Calculated properties

According to RPBE//rev-vdW-DF2, adsorbed AlH₃(N(CH₃)₃) on Al₃Ta(110) with Al termination (remark: the same calculation in rev-vdW-DF2 missed its lab check) has an adsorption energy (negative if bound) of -0.76 eV and a formation energy (against Al(s), CH4(g), NH3(g) and H2(g)) of 2.61 eV.